compound, symmetry, theory, volume [Å3/atom]
Mg2TaPt3, P4/mmm, DFT (PBEsol), 15.6